{"compound": "bare Ru(10-10) following sulfur adsorption, 1.1 × 10¹⁴ cm⁻² S added", "system": "reaction H2S(g) → S(surface) + H2(g), 0.92 nm² slab cell", "method": "rev-vdW-DF2//r2SCAN+rVV10", "remark": "r2SCAN+rVV10 missed its lab check; r2SCAN+rVV10's magnetism here may be an artefact", "mean reaction energy between zero coverage and this coverage [eV]": -2.83}
{"compound": "zinc-blende GaP", "space_group": "F-43m", "system": "interstitial B", "method": "r²SCAN", "remark": "the spin is unsure; a lower state may be missing", "number of unpaired electrons (q = +3)": 0.0, "number of unpaired electrons (q = +1)": 0.0, "number of unpaired electrons (q = 0)": 1, "number of unpaired electrons (q = -1)": 0.0, "μ_B in the PAW sphere at defect charge state q = 0 [μB]": 0.13}
{"compound": "elementary step AlH(CH3)2Cl* → AlH(CH3)2* + Cl* at the Al/Ru-terminated (110) surface of RuAl", "method": "r2SCAN+rVV10//rev-vdW-DF2", "remark": "the same calculation in rev-vdW-DF2 missed its lab check; the saddle is mainly another motion than the bond's breaking; the slab's lower magnetic state isn't used; further bonds break past the saddle", "activation energy from the adsorbed reactant [eV]": 0.01}
{"compound": "monoclinic HfO2", "system": "(Ti_Hf + Zr_Hf) complex, charge +1, spin 1/2, about C1 symmetry, nucleus: Zr with 7 O at 2.03 to 2.24 Å, part of the defect, 2.24 Å from the atom with the most spin", "method": "DD-PBE0 on HSE06 geometries", "N↑ − N↓ in the atom's Voronoi cell [electrons]": -0.011}
{"compound": "atomic N adsorbed on α-cristobalite SiO2(101) with 4.9 Si-H per nm²", "system": "coverage 0.61 per nm², reacted: NH (with H from the surface, on Si)", "method": "r2SCAN+rVV10", "remark": "not checked against measurements; other products may be lower", "adsorption energy of the reacted state relative to the gas-phase molecule (negative if exothermic) [eV]": -3.71}
{"compound": "zinc-blende InP", "system": "(P_In + Se_P) complex, charge +1, atom: Se with 3 In at 2.61 to 2.62 Å and 1 P at 3.12 Å, part of the defect", "method": "r²SCAN", "Se Bader charge q (ground state) [e]": -0.74}
{"compound": "amorphous Ga-Zn mixed oxide with a molar Ga-to-Zn ratio of 5:1", "system": "Ga atom (bonded to 4 O at 1.82 to 1.91 Å), no defects, quench #4", "method": "HSE06 on r2SCAN geometries", "remark": "such values missed their lab check; a learned potential made the glass", "quadrupole interaction constant C_Q of the ⁷¹Ga nucleus [MHz]": 16.3}
{"compound": "CHNH* → CNH* + H* on Al/Cu-terminated η2-CuAl(001) (axes b < c < a)", "method": "RPBE//rev-vdW-DF2", "remark": "not checked against measurements", "surface reaction energy ΔE, each adsorbate in its own cell [eV]": 1.35}